bare buckled-dimer Si(100)-p(2×2) + H (13.5 nm⁻²), recoil ejection of H from the surface, kick along the outward normal to the H atom, which has 1 H-Si bond to the surface and is outermost, 1.18 nm² cell at 0 K | r²SCAN molecular dynamics (remark: not checked against measurements) | outward kinetic energy left to the H once it has escaped (estimated after a recoil of 4.337 eV) 0.16 eV | outward kinetic energy left to the H once it has escaped (estimated after a recoil of 5.656 eV) 1.59 eV
GaN(0001), with H on three in four of the top Ga atoms, recoil ejection of H from the surface, kick along the outward normal to the H atom, which has 1 H-Ga bond to the surface and is outermost, 1.05 nm² cell at 0 K | r²SCAN molecular dynamics (remark: not checked against measurements) | outward kinetic energy left to the H once it has escaped (estimated after a recoil of 3.63 eV) 0.09 eV | outward kinetic energy left to the H once it has escaped (estimated after a recoil of 5.232 eV) 1.70 eV